Task: estimate the r²SCAN ΔSCF on r²SCAN+rVV10 geometries result for a surface Ga atom (bonded to 3 N, and to Cl of the adsorbate; 0.1 Å below the adsorbate-free surface's top heavy atom; one of 2 alike) beside intact adsorbed ZrCl4 on bare GaN(10-10) surface (surface coverage 1.01 nm⁻²) (remark: its lab check passed, but had no case like this).
Answer: core-level Ga 2p3/2 binding-energy shift (relative to the substrate's own line) 0.99 eV, initial-state part of the Ga 2p3/2 shift (relative to the substrate's own line) 0.92 eV and final-state (screening) part of the Ga 2p3/2 shift (relative to the substrate's own line) 0.07 eV